DFT results

Within r2SCAN molecular dynamics, one impact of a neutral 15 eV Ar atom on pristine MgO(100) (incident along the normal, aimed at a point 0.1 Å from the middle of the widest gap between the top atoms, on a line that passes 1.40 Å from O at the top and 1.45 Å from Mg at the top, slab at 0 K) (remark: the total energy wasn't well conserved; one trajectory, not a mean) is found to have a highest recoil energy among the slab's magnesium atoms of 1.72 eV and a highest recoil energy among the slab's oxygen atoms of 1.52 eV.